Calculated properties

With SevenNet-l3i5 (machine-learned potential), we obtain for Mg₄SSe₂Te [C2] a transverse acoustic velocity v_T in polycrystalline form of 2.303 km s⁻¹ and a Debye temperature derived from elastic moduli of 254.4 K. With DFT (r2SCAN), we obtain for Fe₇Pd [I4/mmm] a transverse acoustic velocity v_T in polycrystalline form of 2.938 km s⁻¹ and a Debye temperature derived from elastic moduli of 424.7 K.